Simulation summary

trirutile ZnSb2O6 was studied in r2SCAN's bands fitted to HSE06's (with spin-orbit coupling), where its E_g of the adopted band structure in HSE06 with spin-orbit interaction equals 2.77 eV.
In4S3 in #58 (temperature: 900, bands: hse06, carriers: holes, doping: 19) was studied in r2SCAN's bands fitted to HSE06's (with spin-orbit coupling), where its E_g of the adopted band structure in HSE06 with spin-orbit interaction equals 1.13 eV.
Within r2SCAN's bands fitted to HSE06's (with spin-orbit coupling), PbGe2Te3 in P3m1 (temperature: 900, bands: hse06, carriers: electrons, doping: 19) is found to have an E_g of the adopted band structure in HSE06 with spin-orbit interaction of 0.58 eV.
Within r2SCAN's bands fitted to HSE06's (with spin-orbit coupling), NbSr2Li3P4 in #164 (temperature: 900, bands: hse06, carriers: holes, doping: 19) is found to have an E_g of the adopted band structure in HSE06 with spin-orbit interaction of 1.04 eV.
Within r2SCAN's bands fitted to HSE06's (with spin-orbit coupling), In5As3Se3 in #25 is found to have an E_g of the adopted band structure in HSE06 with spin-orbit interaction of 0.85 eV.
CaCl2-type PtO2 (temperature: 600, bands: hse06, carriers: electrons, doping: 21) was studied in r2SCAN's bands fitted to HSE06's (with spin-orbit coupling), where its E_g of the adopted band structure in HSE06 with spin-orbit interaction equals 2.04 eV.
LaPb4KSe6 in #141 (temperature: 600, bands: hse06, carriers: holes, doping: 19) was studied in r2SCAN's bands fitted to HSE06's (with spin-orbit coupling), where its E_g of the adopted band structure in HSE06 with spin-orbit interaction equals 0.92 eV.
Within r2SCAN's bands fitted to HSE06's (with spin-orbit coupling), Se11S in C2 is found to have an E_g of the adopted band structure in HSE06 with spin-orbit interaction of 1.64 eV.
In4CdHgSe8 in #216 (temperature: 600, bands: hse06, carriers: holes, doping: 19) was studied in r2SCAN's bands fitted to HSE06's (with spin-orbit coupling), where its E_g of the adopted band structure in HSE06 with spin-orbit interaction equals 0.56 eV.
Within r2SCAN's bands fitted to HSE06's (with spin-orbit coupling), As2Te3 in #14 (temperature: 300, bands: hse06, carriers: holes, doping: 19) is found to have an E_g of the adopted band structure in HSE06 with spin-orbit interaction of 1.06 eV.
Cu2MgSiTe4 in I-42m (temperature: 600, bands: hse06, carriers: electrons, doping: 19) was studied in r2SCAN's bands fitted to HSE06's (with spin-orbit coupling), where its E_g of the adopted band structure in HSE06 with spin-orbit interaction equals 1.37 eV.
Within r2SCAN's bands fitted to HSE06's (with spin-orbit coupling), AlRhFeTi in #216 (temperature: 300, bands: hse06, carriers: electrons, doping: 19) is found to have an E_g of the adopted band structure in HSE06 with spin-orbit interaction of 1.28 eV.
InSbSi2Te6 in #146 (temperature: 600, bands: hse06, carriers: electrons, doping: 19) was studied in r2SCAN's bands fitted to HSE06's (with spin-orbit coupling), where its E_g of the adopted band structure in HSE06 with spin-orbit interaction equals 0.90 eV.
UBiBaKO7 in #74 (temperature: 900, bands: hse06, carriers: electrons, doping: 19) was studied in r2SCAN's bands fitted to HSE06's (with spin-orbit coupling), where its E_g of the adopted band structure in HSE06 with spin-orbit interaction equals 2.59 eV.
Cu3Lu3Sb4 in #220 (temperature: 600, bands: hse06, carriers: holes, doping: 19) was studied in r2SCAN's bands fitted to HSE06's (with spin-orbit coupling), where its E_g of the adopted band structure in HSE06 with spin-orbit interaction equals 0.60 eV.
Within r2SCAN's bands fitted to HSE06's (with spin-orbit coupling), Bi2SeS2 in #62 is found to have an E_g of the adopted band structure in HSE06 with spin-orbit interaction of 1.24 eV.